| Compound | Space group | Method | Remark | Top optical phonon [cm-1] |
|---|---|---|---|---|
| Nb3AsP2 | Imm2 | PET-OMat-S (machine-learned potential) | without LO-TO splitting | 395 |
| YScInN3 | I4mm | PET-OMAD-S (machine-learned potential) | without LO-TO splitting | 583 |
| Ta2Ga3 | P4/m | DFT-PBE | without LO-TO splitting | 235 |
| ordered Cd0.25Hg0.5Zn0.25S | Cm | DFT-PBE | without LO-TO splitting | 294 |
| Ni3Au2 | R-3m | EAM (force field) | without LO-TO splitting | 246 |
| RuNiGe2 | P4/mmm | PET-OMat-S (machine-learned potential) | without LO-TO splitting | 247 |
| ordered Ga0.2Al0.8Sb | R3m | MACE-MPA-0 (machine-learned potential) | without LO-TO splitting | 284 |
| InGa2Al2Sb5 | R3m | MACE-MPA-0+D3(BJ) (machine-learned potential) | without LO-TO splitting | 300 |
| Li4PCl | R-3m | DFT-PBE | without LO-TO splitting | 489 |
| TiRuO4 | I4_1md | MACE-MPA-0 (machine-learned potential) | without LO-TO splitting | 719 |
| BiSbSe3 | R3m | PBE+D3(BJ) | without LO-TO splitting | 193 |
| InBNP | R3m | DFT-PBE | without LO-TO splitting | 931 |